We ran r²SCAN+D3(BJ) on HfTe8TiZr2 [P2/m] and found that its cell volume per atom is 29.8 Å³/atom.
We ran r2SCAN on Fe2GeNi9 [P4/mmm] and found that its elastic constant C13 is 164.7 GPa, its elastic constant C33 is 299.4 GPa, its elastic constant C44 is 136.3 GPa, its maximum local spin moment is 3.239 μB, its VRH Poisson's ratio is 0.288 and its longitudinal wave speed cL in a polycrystal is 6.235 km s⁻¹.
When Sc4Ag2InAl [R-3m] is calculated with HSE06 (remark: doubtful: it includes the strain energy of another functional's geometry), the E_f is -0.43 eV atom⁻¹.
We ran PBEsol+DMFT on BiFeO6Tl2 [R3] (remark: not the ground state) and found that its maximum long-time d-shell magnetic moment in the paramagnetic phase is 4.712 μB and its maximum instantaneous local moment of a d shell is 4.740 μB.
When SrRuS3 [Pnma] is calculated with r2SCAN (remark: doubtful), the bulk modulus B0 is 84 GPa.
When MgS3TeZn3 [P3m1] (+6.75% shear strain between [0001] and [1-100]) is calculated with HSE06, the calculated band-gap energy is 1.33 eV.
When palladium monosilicide [Pm-3m] (at 3 GPa) is calculated with HSE06, the density of states N(E) averaged over approximately EF ± 0.2 eV is 0.263 states/eV per atom and the ⟨vF⟩ is 11.21 10⁵ m/s.
We ran HSE06 on AlBa3GaSn2 [Imm2] and found that its density of states N(E) averaged over approximately EF ± 0.2 eV is 0.285 states/eV per atom, its polycrystalline shear modulus in the Voigt-Reuss-Hill approximation is 22.65 GPa, its VRH Young's modulus is 55.33 GPa, its VRH Poisson's ratio is 0.221, its longitudinal wave speed cL in a polycrystal is 3.564 km s⁻¹ and its shear sound speed (polycrystalline) is 2.132 km s⁻¹.
We ran CAM-B3LYP on lakargiite (calcium zirconate) (-0.8% uniaxial strain along [010]) and found that its photon energy at which the absorption coefficient reaches 10 μm⁻¹ is 9.147 eV, its optical reflectance for 589 nm light is 8.268 %, its 589 nm refractive index is 1.807, its k at 589 nm is 0.000, its 193 nm refractive index is 1.980 and its k at 193 nm is 0.000. As measured, unstrained CaZrO3 (orthorhombic perovskite, Pnma) has a refractive index of 2.05 (at 589 nm, least principal value).
We ran AM05 on MgRh2S4 [Fd-3m] (remark: doubtful: it includes the strain energy of another functional's geometry) and found that its E_f is -0.69 eV atom⁻¹.
We ran LDA on AlIr2Sc [Fm-3m] and found that its cell volume per atom is 14.4 Å³/atom.
We ran LAK on Ta3In2 [R-3m] (at 2 GPa) and found that its density of states N(E) averaged over approximately EF ± 0.2 eV is 0.533 states/eV per atom.
When As5P3 [P1] (P1 order with 58% unlike pairs) is calculated with r²SCAN+D3(BJ), the cell volume per atom is 21.9 Å³/atom.
When Ti2PtNiSi2 [R3m] is calculated with HSE06, the calculated band-gap energy is 1.29 eV.
When Ge3Pd2Pt4 [Amm2] (+1% uniaxial strain along [010]) is calculated with r²SCAN+rVV10, the density of states N(E) averaged over approximately EF ± 0.2 eV is 0.220 states/eV per atom.
When CuHf5Mn4 [P4/mmm] (+2.4% uniaxial strain along [110]) is calculated with HSE06, the net spin moment is 0.20 μ_B/atom.